First-principles data

Crystal & Space group & Case & Method & Cell volume per atom [Å³ per atom] \\
\hline
Ag$_{2}$Al$_{2}$SSe$_{2}$Te & P1 & under 4 GPa & GGA-PBEsol & 22.7 \\